DFT results

Compound, Space group, Case, Theory, Remark, "Log10 of the equilibrium pairing constant (the pairs' concentration over the product of the lone atoms', all per host atom, in dilute solution at 100 °C)", "Log10 of the equilibrium pairing constant (the pairs' concentration over the product of the lone atoms', all per host atom, in dilute solution at 400 °C)"
cubic Cu, Fm3̄m, "substitutional Ag-F pair (both on Cu sites), periodic simulation cell of 108 sites", RPBE on rescaled r²SCAN geometries, "not checked against measurements; only an order of magnitude, with no vibrational entropy", 2.1, 1.3